Simulation summary

4H-silicon carbide, Hᵢ-Sc_Si complex, polytype 4H, defect charge 0, Si position with 4-fold C coordination at 1.88-1.89 Å
functional: r2SCAN meta-GGA
atoms-in-molecules (AIM) charge of one carbon atom 3.2 Å from the defect's center: -2.72 e
atoms-in-molecules (AIM) charge of one carbon atom 3.3 Å from the defect's center: -2.72 e
avg. Bader charge (2 Si sites, 3.7 Å from defect center): 2.71 e
atoms-in-molecules (AIM) charge of one silicon atom 3.8 Å from the defect's center: 2.73 e

wurtzite-type Zn₀.₆₇Mg₀.₃₃O(0001) capacitor with C-terminated TiC(111) electrodes at zero bias, 8 cation planes across the film, ordered cation sublattice with zigzag chains of the minority species, film's in-plane lattice imposed on NaCl-type TiC, no domain walls
functional: LDA on r2SCAN+rVV10 geometries
remark: the same calculation in r2SCAN+rVV10 missed its lab check; the electrode is strained by up to 6.1%; an electrode reconstructed; an interface reacted; a band edge may be pinned at the Fermi level; includes any change in the interface's bonding
change in electron Schottky barrier height on polarization reversal (P away from minus toward the electrode): 1.06 eV

SiH4 adsorbed on Ru/Si-terminated CsCl-type RuSi(110) precovered with 3.1 PF3 per nm², 0.97 nm² cell
functional: rev-vdW-DF2
d_min(Si–Ru), adsorbate Si to surface Ru: 2.42 angstrom
d_min(H–Ru), adsorbate H to surface Ru: 1.68 angstrom
largest Si-H bond length inside the adsorbate: 1.83 angstrom

InGaZnO₄ (IGZO) (space group P2/m, #10), V_Zn-Mg_Zn complex, ordered cations, spin moment of 1 μB in the +1 charge state and 0 μB in the 0 charge state
functional: HISS
remark: one charge is never the lowest (negative U); this method missed its lab check
trap level Et − Ev (0/1+): 1.83 eV
donor ionization energy (0/1+): 2.22 eV

O/Mo(110) (2×1), 0.5 ML in threefold hollow sites, band of the bend of NH bonded to two Mo and N (the lower in wavenumber of 2 such; one mode per cell) at the reacting site after the step N2H4 → NHNH2* + H* (N2H4 dissociates at a bond to H), cell area 1.1 nm²
functional: r2SCAN+rVV10
remark: such values missed their lab check in r2SCAN+rVV10; the product may have lower forms
vibrational frequency in the harmonic approximation: 739 cm^-1
harmonic freq. (deuterated, H → D): 577 cm^-1

AlP (aluminum phosphide) (space group F-43m, #216), under [110] uniaxial tensile stress
functional: r2SCAN meta-GGA
true tensile stress at 30% strain: 18.8 GPa

2H-aluminum nitride, Se_N, μ_tot(q = +1) = 0 μB, μ_tot(q = 0) = 1 μB
functional: DD-r2SCAN
remark: from an extrapolated curve; such barriers missed their lab check, and real ones can be far lower
electron capture barrier Eb (classical, CCD, initial charge state q = +1): 0.03 eV
ΔEb for e⁻ capture (Marcus), initial charge state +1: 0.03 eV

amorphous phase of In-Ga-Zn-O with 2:3:1 cation stoichiometry, In atom (bonded to 4 O; to 5 O without the defect; 2.21 Å from the defect) at an O vacancy (charge 0; the missing O was bonded to 3 In; nearest metals In at 1.4 Å, In at 2.1 Å, In at 2.2 Å, Ga at 3.1 Å and Zn at 3.3 Å)
functional: LAK on r2SCAN geometries
remark: such values missed their lab check, which had only other elements; a learned potential made the glass
¹¹⁵In C_Q: 119 MHz